DFT results

| formula | space group | case | functional | cell volume per atom [Å³/atom] |
|---|---|---|---|---|
| LiCu$_{2}$ | P6/mmm, no. 191 | - | DFT (PBEsol) | 12.2 |
| Ti$_{2}$TaNbAl$_{12}$ | Pmmm, no. 47 | uniaxially strained by +2% along [100] | r2SCAN meta-GGA | 15.8 |